Computed values

1. InGaZnO4 with an amorphous structure, Ga atom (neighbours O at 1.81, 1.81 and 1.86 Å; nearest metal Ga at 3.16 Å; 1.88 Å from the defect) with the most spin in its sphere at an O vacancy (charge +1; the missing O was bonded to 2 In and 1 Ga; nearest metals In at 1.7 Å, Ga at 1.9 Å, In at 2.3 Å, Ga at 3.7 Å and Ga at 3.7 Å): LAK on r2SCAN geometries (remark: not checked against measurements; a learned potential made the glass; the isotropic part lacks core polarization; this form is never the stable one in HSE06) ⁶⁹Ga isotropic HFC constant 808 MHz, ⁶⁹Ga principal HFCC (smallest in magnitude) 756 MHz, gallium-69 principal hyperfine parameter A of intermediate magnitude 758 MHz, largest-magnitude principal component of the gallium-69 hyperfine interaction 908 MHz